Computed values

β-gallium(III) oxide, hydrogen–vacancy complex (H_i–V_Ga), global-minimum configuration found for each charge state | r2SCAN (remark: not checked against measurements) | Ω_rel for q = -2 with E_F at the valence-band maximum -0.2 Å³ | trace of the relaxation volume tensor for q = -2, E_F at the CBM -14.6 Å³ | rate of change of the formation energy with equibiaxial tensile strain in (001), charge -2, Fermi level at the top of the valence band 148 meV/% | strain derivative of the defect formation energy under uniaxial tension along [100], charge state -2, Fermi level at the VBM -58 meV/%
4H-SiC (space group P63mc), C on Si's site next to interstitial H, in its lowest form at each charge | HSE06 (remark: not checked against measurements) | V_rel (q = 0) -2.9 Å³ | rate of change of formation energy with (001) in-plane biaxial tensile strain at charge 0 5 meV/% | strain sensitivity of the defect formation energy under [100] uniaxial tensile stress, signed minimum over orientations (q = 0) -57 meV/% | highest slope of formation energy vs. tensile strain among defect orientations, uniaxial stress along [100], charge 0 119 meV/%